Calculated properties

Formula  System  Functional  Remark  Result
a-In-Zn-O (cation ratio In:Zn = 2:1)  O atom (bonded to 4 In; 2.81 Å from the defect) at interstitial H (charge -1; as H on metal; nearest metals Zn at 1.7 Å, In at 2.0 Å, Zn at 2.7 Å, In at 2.8 Å and In at 3.2 Å)  HSE06 on r2SCAN geometries  such values missed their lab check; a learned potential made the glass; usually not the lowest form at this charge  quadrupole coupling C_Q of ¹⁷O -2.45 MHz
Cl on O's site in amorphous In-Ga-Zn oxide (In:Ga:Zn = 4:2:3)  at an O site originally bonded to Zn at 2.08 Å, In at 2.11 Å, In at 2.18 Å, In at 2.21 Å  HISS  a learned potential made the glass; not checked against measurements; one site in one model  reaction energy of filling the O vacancy (negative if favourable) (from ½Cl2, charge 0 when empty and +1 when filled, Fermi level at the conduction band minimum) -1.39 eV; reaction energy of filling the O vacancy (negative if favourable) (from ½Cl2, charge +2 when empty and +1 when filled, Fermi level at the conduction band minimum) -1.76 eV
InGaZnO<sub>4</sub> (amorphous, low density, 5.24 g/cm³)  Ga atom (bonded to 4 O; 3.80 Å from the defect) at an O vacancy holding one H (charge -1; as H on metal; the missing O was bonded to 1 Ga and 2 Zn; nearest metals Zn at 1.3 Å, Zn at 1.6 Å, Ga at 1.7 Å, In at 3.1 Å and Zn at 3.5 Å)  HSE06 on r2SCAN geometries  such values missed their lab check; a learned potential made the glass; metals trap two of the electrons, and in HSE06 such forms are almost never as stable as charge +1  quadrupole coupling C_Q of ⁷¹Ga -20.7 MHz
Si  interstitial vanadium atom  r2SCAN with HSE06 band edges  a lower state may be missing  highest stable charge 2 e
gaseous CoCl2(SMe2)  name: dichloro(dimethyl sulfide)cobalt  ωB97M-V//ωB97X-D3(BJ)  -  Co 3d share of the extra electron's orbital in the relaxed anion 86 %; Co 4s share of the extra electron's orbital in the relaxed anion 7 %; Cl 3p share of the extra electron's orbital in the relaxed anion 4 %; root-mean-square radius of the extra electron's orbital in the relaxed anion 1.1 Å
Au_6 on ML 1T-HfS<sub>2</sub>  lowest-energy structure found, unreacted with the surface  HSE06+D3(BJ)//r2SCAN+rVV10  the same calculation in r2SCAN+rVV10 missed its lab check; the flat form isn't level  binding energy per atom against free atoms (positive if bound) 2.31 eV; energy to split into adsorbed clusters of 4 and 2 atoms 1.66 eV
Si<sub>0.25</sub>Ge<sub>0.75</sub>(001)-2×1:H  reaction H* + H* → H2(g) (recombinative desorption) at neighbouring atoms of two dimers in one row (Si-H and Si-H), lateral cell area of 2.51 nm²  RPBE//r2SCAN+rVV10  r2SCAN+rVV10 missed its lab check on barriers; one random arrangement of the alloy  activation barrier 2.15 eV; reverse barrier (from the adsorbed products) 0.04 eV; overall barrier (largest rise from any state to a later one, desorption included) 2.15 eV
an isolated pair of neutral P and Ar atoms  lowest electronic state found, relative to the separate atoms  scalar-relativistic MP2  not checked against measurements  interaction energy (1 Å apart) 82.99 eV; interaction energy (1.1 Å apart) 54.27 eV; interaction energy (1.2 Å apart) 35.45 eV; interaction energy (1.3 Å apart) 23.37 eV; interaction energy (1.4 Å apart) 15.65 eV; interaction energy (1.5 Å apart) 10.73 eV
zinc at a Σ5 coincidence-site-lattice symmetric tilt boundary in fcc Rh, (210) plane and [001] tilt axis  on Rh sites, solute coverage 1.24 atoms/nm²  r2SCAN  -  shortest Zn-Rh distance 2.38 Å; Bader charge of the Zn solute 0.45 e; expansion normal to the boundary, relative to the clean one -0.02 Å
gaseous PdF4  name: palladium tetrafluoride  ωB97M-V//ωB97X-D3(BJ)  -  F 2p share of the orbital emptied by vertical ionization 55 %; Pd 4d share of the orbital emptied by vertical ionization 44 %; root-mean-square radius of the orbital emptied by vertical ionization 1.5 Å
alpha-quartz SiO<sub>2</sub>  As<sub>Si</sub> defect, minimum-energy configuration at every charge state  HSE06  not checked against measurements  change in formation energy at a hydrostatic volume change of -1.5% (charge +1, Fermi level at the valence band top) -28 meV; change in formation energy at a hydrostatic volume change of +1.5% (charge +1, Fermi level at the valence band top) 33 meV; change in formation energy at -2% biaxial strain in the (001) plane (charge +1, Fermi level at the valence band top) -82 meV; change in formation energy at +2% biaxial strain in the (001) plane (charge +1, Fermi level at the valence band top) 106 meV; change in formation energy at -1% strain under uniaxial stress along [100] in the most favourable orientation (charge +1, Fermi level at the valence band top) -23 meV; change in formation energy at +1% strain under uniaxial stress along [100] in the most favourable orientation (charge +1, Fermi level at the valence band top) 27 meV
hydroxylated bixbyite In<sub>2</sub>O<sub>3</sub>(111) (3.4 bridging OH nm⁻²) after exchange of 1.1 OH nm⁻² for Br  reaction OH(surface) + HBr(g) → Br(surface) + H2O(g), A = 1.78 nm² per surface cell  HSE06//r2SCAN+rVV10  not checked against measurements  mean reaction energy (from zero up to this coverage) -1.24 eV; mean reaction energy (from 0.6 per nm² up to this coverage) -1.23 eV
rutile TiO2 with 1 Y for Ti and 1 interstitial Li in 8 formula units  lowest arrangement found, stress-free, space group P1, the ideal rutile cell's axes a ≤ b  PBEsol on r2SCAN+rVV10 geometries  not checked against measurements  mean Born effective charge of O along a -2.53 e; mean Born effective charge of O along b -2.70 e; mean Born effective charge of O along c -3.30 e; mean Born effective charge of Li along a 1.00 e; mean Born effective charge of Li along b 1.23 e; mean Born effective charge of Li along c 0.85 e
gas-phase dissociative ionization e⁻ + PH2(vinyl) → PH(vinyl) + H⁺ + 2 e⁻  -  PBE0-D3(BJ)//ωB97X-D3(BJ)  not checked against measurements  thermochemical threshold energy at 0 K 16.71 eV
clean (100)-oriented TiN surface  Cl atom (in ClMoO2; bonded to Mo, and to Ti of the surface) of the adsorbed product of the step MoO2Cl2 → MoO2Cl* + Cl*, adsorbed at an areal density of 0.86/nm²  r2SCAN+rVV10  the product may have lower forms  bond length Cl-Mo 2.40 Å; bond length Cl-Ti (to the surface) 2.57 Å; height above the adsorbate-free surface's top heavy atom 2.6 Å
Al substituting for Co at the coincidence interface of Si-terminated CoSi2(111) with N-terminated WC-type TaN(0001)  energetically preferred site, 0.86 nm² of interface per solute atom, 7:12 surface cells matched at 10.9°, mismatch strain of -2.2% and -2.2% taken up by TaN  r2SCAN  an idealized interface, with no sites tried inside the TaN; a lower structure may exist; the clean interface may be only metastable  shortest Al-N distance from the solute 1.90 Å; shortest Al-Si distance from the solute 2.54 Å; Bader charge of the Al solute 2.15 e; Hirshfeld magnetic moment of the Al solute 0.00 μB; Voronoi volume of the Al solute 12.0 Å³